First-principles data

compound  system  theory  remark  segregation energy from a substitutional site in bulk Ir (negative if bound) [eV]
Mn at the Σ5 (001) twist grain boundary in fcc Ir  substituting on the most open Ir site, one solute atom per 0.74 nm²  r2SCAN meta-GGA  this method missed its lab check  -0.19